DFT (PBEsol) run on Cd2SSe(110) slab (space group P4/mmm, No. 123), 5.5 Å thin film finished: ionization potential = 5.31 eV
r2SCAN+rVV10 run on Al2Ta3TiC2 (space group P3m1, No. 156) finished: density of states within about 0.4 eV of the Fermi energy = 0.311 states/eV per atom
r2SCAN meta-GGA run on PtSe2 (platinum diselenide), free-standing 2D crystal finished: electron affinity χ = 4.38 eV
DFT (PBE) run on AlGaO3(0001) slab (space group R-3, No. 148), 4.4 Å thin film (remark: doubtful: it includes the strain energy of another functional's geometry) finished: surface energy γ = 1.17 J/m²
DFT-LDA run on WMo2 (space group P-3m1), (10-10) surface, 3.8 Å film finished: density of states within about 0.2 eV of the Fermi energy = 1.085 states/eV per atom
PET-OMAD-S+D3(BJ) (machine-learned potential) run on Cu2BrCl (space group P-4m2, No. 115) finished: compression modulus = 65 GPa
vdW-DF2 run on Sc2O3 (scandia) (space group R-3c, No. 167), (0001) surface, 7.1 Å thin film finished: electron affinity χ = 3.82 eV
WC run on SnGeSSe3, free-standing 2D crystal (remark: doubtful) finished: ionization potential = 5.90 eV
DFT (PBEsol) run on CaCuP (space group P63/mmc), neutral Ca vacancy, 24-atom cell finished: density of states within about 0.4 eV of the Fermi energy = 0.222 states/eV per atom
PET-OMAD-S (machine-learned potential) run on Zr3HfO8 (space group Immm, No. 71) finished: volume = 12.6 Å³/atom
DFT (PBE) run on NaCuO2 (space group C2/m), (100) surface, 5.7 Å film finished: mean nearest-neighbour (NN) spacing = 1.976 Å, vertical distance between the film's topmost and bottommost nuclei = 3.499 Å, minimum nearest-neighbour distance = 1.852 Å
r2SCAN meta-GGA run on In3PAsSb(010) slab (space group Imm2, No. 44), 4.4 Å thin film finished: electron affinity χ = 3.71 eV
DFT (PBEsol) run on CdPbS2 (space group Pmn21, No. 31) finished: cell parameter a = 3.874 Å, b-axis lattice constant = 7.094 Å, lattice constant c = 6.876 Å
DFT (PBEsol) run on NiFe2 (space group P-3m1, No. 164) finished: density of states within about 0.2 eV of the Fermi energy = 1.224 states/eV per atom, average vF = 2.600 10⁵ m/s, spin polarization ratio near the Fermi energy = -63.60 %, highest spin moment of any atom = 2.511 μB
optB86b-vdW run on PbF2 (lead(II) fluoride) (space group P41212, No. 92), (001) surface, 12.1 Å thin film finished: electron affinity χ = 2.36 eV
DFT (PBEsol) run on PbInPtNa(110) slab (space group F-43m, No. 216), 9.7 Å thin film finished: mean nearest-neighbour (NN) spacing = 2.851 Å, vertical distance between the film's topmost and bottommost nuclei = 9.502 Å, minimum nearest-neighbour distance = 2.695 Å
PBE+D3(BJ) run on AlB3N2P2 (space group Cm) finished: cell parameter a = 12.43 Å, b-axis lattice constant = 3.049 Å, lattice constant c = 5.231 Å, ρ_calc = 2.569 g/cm^3, mean nearest-neighbour (NN) spacing = 1.613 Å, lattice parameter β (conventional cell) = 103.0 deg
r2SCAN meta-GGA run on Sc3InN4 (space group Pmm2, No. 25), neutral nitrogen monovacancy (site 3 of 4), 32-atom simulation cell finished: calculated energy gap between occupied and unoccupied states = 0.000 eV
DFT (PBE) run on LaSbTe (space group Cmme), under +0.8% of biaxial strain in the (110) plane (on the ordered crystal's own axes) (remark: doubtful) finished: density of states within about 0.4 eV of the Fermi energy = 0.223 states/eV per atom
DFT (PBEsol) run on Al3In2YSc3N9 (space group P31m, No. 157) finished: volume = 10.9 Å³/atom
PBE+D3(BJ) run on In2SeS (space group R3m, No. 160), arsenic replacing sulfur, site fraction 1/7 (remark: doubtful) finished: energy of substitution = 1.56 eV
PET-OMat-S (machine-learned potential) run on LiNa3Br3Cl (space group R3m, No. 160) finished: G_VRH = 3.69 GPa, VRH Young's modulus = 10.26 GPa, highest zone-center phonon frequency of the computed cell = 286.1 cm^-1, ΔE_mix vs. P-43m Na3LiBr4 and P-43m Na3LiCl4 = 1.893 meV per atom, Hill-averaged Poisson ratio = 0.391, longitudinal acoustic velocity (polycrystalline average) = 2.998 km/s
DFT (PBEsol) run on gray antimony (Sb), (0001) surface, 14.7 Å thin film (remark: doubtful) finished: density of states within about 0.2 eV of the Fermi energy = 0.128 states/eV per atom
BLYP run on wurtzite CdS (space group P63mc) (remark: doubtful: it includes the strain energy of another functional's geometry) finished: ΔEf = -0.65 eV/atom; vs measured: formation enthalpy = -162 kJ/mol (α (hexagonal), 298 K)
PBE+D3 run on GaLiNa2As2(110) slab (space group Cmce, No. 64), 13.9 Å thin film (remark: doubtful: it includes the strain energy of another functional's geometry) finished: surface energy γ = 0.76 J/m²
HSE06@PBE run on MoS2, sheet finished: calculated band gap = 2.19 eV
DFT (PBEsol) run on W2NbCN2(100) slab (space group C2, No. 5), 9.1 Å thin film finished: density of states within about 0.2 eV of the Fermi energy = 0.382 states/eV per atom
PBE+D3(BJ) run on Li2NaKTe2(110) slab (space group Pmma, No. 51), 4.6 Å thin film finished: electron affinity χ = 1.84 eV
DFT (PBE) run on HfZrO4 (HZO) (space group I41/a, No. 88) finished: ρ_calc = 8.111 g/cm^3, cell parameter a = 5.100 Å, lattice constant c = 10.51 Å, average bond length from Zr to its 4 closest atoms = 2.082 Å
DFT (PBE) run on NbTaC2 (space group P3m1, No. 156), tin replacing tantalum, site fraction 1/9 finished: energy of substitution = 3.10 eV
r2SCAN meta-GGA run on MnPdGe, (10-10) film, about 10 Å thick finished: vacuum work function = 4.45 eV
DFT (PBEsol) run on TiSiO4 (titanium orthosilicate) (space group C2, No. 5), aluminum replacing silicon, site fraction 1/6 (remark: doubtful: the moment doesn't fit the electron count, so bands are partly filled on this k-mesh) finished: total magnetization of the cell = 0.778 μB, highest spin moment of any atom = 0.106 μB